First-principles data

We ran r2SCAN+SOC on a (112̄0)-oriented TiTa₂Ru₄Al surface in #166 (8.7 Å film) and found that its WF is 4.65 eV. When Cd substituting for In (CdIn) (next to 1 Al, 5 In and 8 Pd) in ordered PdIn₀.₇₅Al₀.₂₅ in #123 (1 in 12) is calculated with r2SCAN+SOC (remark: doubtful: it includes the strain energy of another functional's geometry), the energy of substitution is 0.05 eV.